MACE-MPA-0 (machine-learned potential) gives a (110)-oriented cubic AlAu2Ti surface (Fm-3m, No. 225) (4.5 Å thick film) an E_surf of 1.00 J/m^2.

DFT-PBEsol predicts that a (10-10)-oriented trigonal CuCoRu surface (P-3m1, No. 164) (8.9 Å thick film) has an E_surf of 2.58 J/m^2.

DFT-PBEsol predicts that a (100)-oriented monoclinic Cr3Zn2O8 surface (C2/m, No. 12) (4.7 Å thick film) has an E_surf of 0.58 J/m^2.

HISS gives the (110) surface of CaPtAl4 (Cmcm) (8.1 Å film) (remark: doubtful: it includes the strain energy of another functional's geometry) an E_surf of 1.37 J/m^2.

DFT-r2SCAN predicts that a (110)-oriented tetragonal ZnMoZrHf surface (P4mm, No. 99) (7.1 Å thick film) has an E_surf of 2.01 J/m^2.

DFT-HSE06 gives a (001)-oriented orthorhombic AlTa3 surface (Cmcm, No. 63) (7.0 Å thick film) (remark: doubtful: it includes the strain energy of another functional's geometry) an E_surf of 2.61 J/m^2.

DFT-PBEsol gives a (110)-oriented tetragonal GaFe4Hf5 surface (P4/mmm, No. 123) (8.8 Å thick film) an E_surf of 2.16 J/m^2.

PET-MAD-S 1.6 (machine-learned potential) gives a (001)-oriented monoclinic AlIn2 surface (C2/c, No. 15) (11.1 Å thick film) (remark: doubtful) an E_surf of 0.50 J/m^2.